DFT results

Q: What does GGA-PBEsol give for BaFe2H6 (P6/mmm)?
A: The lowest Γ-point phonon frequency excluding acoustic modes (imaginary reported as negative) is 115.7 cm⁻¹.